When HfVTa4Nb4 (space group P-1) is calculated with DFT (PBEsol), the mean nearest-neighbour (NN) distance of hafnium for a coordination number of 14 is 3.019 Å.